Calculated properties

When arsenic on the phosphorus site (As_P) in monoclinic Sr2CuP2O8 [C2/m, monoclinic] (substituted fraction x = 1/4) is calculated with HSE06 (remark: not the ground state; doubtful), the theoretical maximum gap around the Fermi energy is 3.677 eV.

In experiments on Ge0.2Si0.8 (alloy, amorphous), the optical gap is 1.62 eV (film, hydrogenated (a-Si1-xGex:H), glow discharge). When tin on the germanium site (Sn_Ge) in tetragonal ordered Ge0.2Si0.8 [I41/amd, tetragonal] (substituted fraction x = 1/10) is calculated with OFR2, the theoretical maximum gap around the Fermi energy is 0.570 eV and the theoretical energy gap between occupied and unoccupied states is 0.570 eV.

We ran HSE06 on rhombohedral MgCdSeTe [R3m, rhombohedral] and found that its theoretical maximum gap around the Fermi energy is 1.811 eV and its theoretical energy gap between occupied and unoccupied states is 1.811 eV.

We ran DD-r²SCANH on phosphorus on the nitrogen site (P_N) in triclinic HgCoC4N4Se4 [P1, triclinic] (substituted fraction x = 1/8) and found that its theoretical maximum gap around the Fermi energy is 2.806 eV, its theoretical energy gap between occupied and unoccupied states is 2.806 eV, its M_tot per cell is 6 Bohr magnetons and its highest spin magnetic moment among all atomic sites is 2.584 Bohr magnetons.

When strontium on the barium site (Sr_Ba) (8-fold site) in tetragonal Ba2Zr2O5 [P4/mmm, tetragonal] (substituted fraction x = 1/8) is calculated with HSE06, the theoretical maximum gap around the Fermi energy is 2.613 eV.

We ran DD-RSH-CAM on spinel zinc gallate [Fd-3m, cubic] and found that its theoretical maximum gap around the Fermi energy is 6.058 eV and its theoretical energy gap between occupied and unoccupied states is 6.058 eV.

Measurements on undoped ZnSnP2 (chalcopyrite, I-42d) find a band gap of 1.66 eV (at Γ). We ran WC on silver on the zinc site (Ag_Zn) in chalcopyrite-type zinc tin phosphide (substituted fraction x = 1/8) and found that its theoretical maximum gap around the Fermi energy is 0.552 eV and its theoretical energy gap between occupied and unoccupied states is 0.000 eV.

We ran PBEsol on Mn substituting for Ag (site 1 of 2) in BeAg2SiSe4 [I-4] (25% Mn) and found that its theoretical maximum gap around the Fermi energy is 0.612 eV and its theoretical energy gap between occupied and unoccupied states is 0.000 eV.

We ran PBEsol on Sb substituting for P in Al4PAs3 [I-42m] (1 in 5) and found that its theoretical maximum gap around the Fermi energy is 1.216 eV and its theoretical energy gap between occupied and unoccupied states is 1.216 eV.

We ran HSE06 on monoclinic Ga5AlAs2Sb4 [Cm, monoclinic] and found that its theoretical maximum gap around the Fermi energy is 0.453 eV and its theoretical energy gap between occupied and unoccupied states is 0.453 eV.

We ran HSE12 on tetragonal In2S2Te [I41md, tetragonal] and found that its theoretical maximum gap around the Fermi energy is 2.774 eV and its theoretical energy gap between occupied and unoccupied states is 2.774 eV.

Experiment gives undoped TiO2 (phase not stated) a band gap of 3.0 eV (298 K). We ran PBEsol on germanium on the oxygen site (Ge_O) (site 2 of 2) in ramsdellite titanium dioxide [Pnma, orthorhombic] (substituted fraction x = 1/16) and found that its theoretical maximum gap around the Fermi energy is 1.929 eV and its theoretical energy gap between occupied and unoccupied states is 0.000 eV.